DFT results

Crystal & Case & Method & Remark & Result \\
\hline
α-cristobalite SiO2(101) surface with a coverage of 4.9 F/nm² & etch step (*O)3SiF + HCl(g) → (*O)2SiClF + *OH (HCl breaking the Si-O back bond), 1.63 nm² slab model & transition-state theory on rev-vdW-DF2//r2SCAN+rVV10 & r2SCAN+rVV10 missed its lab check on barriers & log10 of the reaction rate per free site in s⁻¹ from the gas phase at 1 Torr and 25 °C -18.4; log10 of the reaction rate per free site in s⁻¹ from the gas phase at 1 Torr and 250 °C -9.5; log10 of the reaction rate per free site in s⁻¹ from the gas phase at 1 Torr and 600 °C -4.7; log10 of the rate constant in s⁻¹ for reaction from the adsorbed state at 25 °C -12.8; log10 of the rate constant in s⁻¹ for reaction from the adsorbed state at 250 °C -2.9 \\
hydrogen-terminated silicon (111) with one Si-H bond per top-layer atom & etch step (*Si)GeH2(OH) + HCl(g) → *SiH + GeH2Cl(OH)(g) (HCl breaking the last Ge-Si back bond), 1.15 nm² slab model & transition-state theory on HSE06-D3(BJ)//r2SCAN+rVV10 with a CCSD(T) cluster correction & r2SCAN+rVV10 missed its lab check on barriers & log10 of the reaction rate per free site in s⁻¹ from the gas phase at 1 Torr and 25 °C -24.7; log10 of the reaction rate per free site in s⁻¹ from the gas phase at 1 Torr and 250 °C -13.0; log10 of the reaction rate per free site in s⁻¹ from the gas phase at 1 Torr and 600 °C -6.7; log10 of the rate constant in s⁻¹ for reaction from the adsorbed state at 25 °C -20.5; log10 of the rate constant in s⁻¹ for reaction from the adsorbed state at 250 °C -6.5; log10 of the rate constant in s⁻¹ for reaction from the adsorbed state at 600 °C 1.0 \\
H-covered Si0.75Ge0.25(001) 2×1 surface, epitaxially strained by −1.0% to match Si & reaction PH3(g) + H* → PH2* + H2(g) (exchange with a surface group; the two bonds swap partners) at a surface Si atom, lateral cell area of 2.36 nm² & transition-state theory on rev-vdW-DF2//r2SCAN+rVV10 & not checked against measurements; one random arrangement of the alloy & log10 of the reaction rate per free site in s⁻¹ from the gas at 1 Torr and 400 °C -10.6; log10 of the reaction rate per free site in s⁻¹ from the gas at 1 Torr and 600 °C -7.5; log10 of the reaction rate per free site in s⁻¹ from the gas at 1 Torr and 800 °C -5.4; log10 of the reaction rate per free site in s⁻¹ from the gas at 1 Torr and 1000 °C -4.0 \\
Si(110) surface with its remaining dangling bonds terminated by H & reaction AsH3(g) → AsH2* + H* (dissociative adsorption) at two bonded surface atoms (bare Ge and bare Ge), lateral cell area of 1.25 nm² & transition-state theory on RPBE//r2SCAN+rVV10 & r2SCAN+rVV10 missed its lab check on barriers & log10 of the reaction rate per free site in s⁻¹ from the gas at 1 Torr and 400 °C -2.5; log10 of the reaction rate per free site in s⁻¹ from the gas at 1 Torr and 600 °C -1.3; log10 of the reaction rate per free site in s⁻¹ from the gas at 1 Torr and 800 °C -0.5; log10 of the reaction rate per free site in s⁻¹ from the gas at 1 Torr and 1000 °C 0.1 \\
bare α-Al2O3(0001) & etch step *Al + *OH + HCl(g) → *Al-Cl + H2O(g) (HCl turning OH into H2O; once the site has reacted with 1 HCl), 1.37 nm² cell & transition-state theory on r2SCAN+rVV10 & not checked against measurements; a barrierless path may exist; the barrier may be largely the molecule's release from another site; the products lie above the transition state & log10 of the reaction rate per free site (s⁻¹) from the gas at 1 Torr and 600 °C 3.9; log10 of the rate constant (s⁻¹) from the adsorbed state at 25 °C 2.4; log10 of the rate constant (s⁻¹) from the adsorbed state at 250 °C 6.7; log10 of the rate constant (s⁻¹) from the adsorbed state at 600 °C 9.0 \\
clean Si0.25Ge0.75(001)-(2×1) at the in-plane lattice constant of Si (−3.0% strain) & reaction SiH3CH3(g) → SiH2CH3* + H* (dissociative adsorption) at the two atoms of one dimer (bare Si and bare Si), lateral cell area of 2.36 nm² & transition-state theory on r2SCAN+rVV10 & this method missed its lab check on barriers; one random arrangement of the alloy & log10 of the reaction rate per free site in s⁻¹ from the gas at 1 Torr and 300 °C 3.1; log10 of the reaction rate per free site in s⁻¹ from the gas at 1 Torr and 400 °C 2.9; log10 of the reaction rate per free site in s⁻¹ from the gas at 1 Torr and 500 °C 2.8; log10 of the rate constant in s⁻¹ from the adsorbed state at 300 °C 9.6; log10 of the rate constant in s⁻¹ from the adsorbed state at 400 °C 9.9; log10 of the rate constant in s⁻¹ from the adsorbed state at 500 °C 10.2 \\
clean Si(001)-2x1, one subsurface Ga just under the site & reaction SiH4(g) → SiH3* + H* (dissociative adsorption) at the two atoms of one dimer (bare Si and bare Si), lateral cell area of 2.36 nm² & transition-state theory on rev-vdW-DF2//r2SCAN+rVV10 & r2SCAN+rVV10 missed its lab check on barriers & log10 of the reaction rate per free site in s⁻¹ from the gas at 1 Torr and 400 °C 2.3; log10 of the reaction rate per free site in s⁻¹ from the gas at 1 Torr and 600 °C 2.5; log10 of the reaction rate per free site in s⁻¹ from the gas at 1 Torr and 800 °C 2.6; log10 of the reaction rate per free site in s⁻¹ from the gas at 1 Torr and 1000 °C 2.7; log10 of the rate constant in s⁻¹ from the adsorbed state at 400 °C 9.3; log10 of the rate constant in s⁻¹ from the adsorbed state at 600 °C 9.9 \\
4H-SiC(0001):H & reaction NH3(g) + H* → NH2* + H2(g) (exchange with a surface group; the two bonds swap partners) at a surface Si atom, lateral cell area of 0.98 nm² & transition-state theory on r2SCAN+rVV10 & not checked against measurements & log10 of the reaction rate per free site in s⁻¹ from the gas at 1 Torr and 1100 °C -2.6; log10 of the reaction rate per free site in s⁻¹ from the gas at 1 Torr and 1350 °C -1.8; log10 of the reaction rate per free site in s⁻¹ from the gas at 1 Torr and 1600 °C -1.1 \\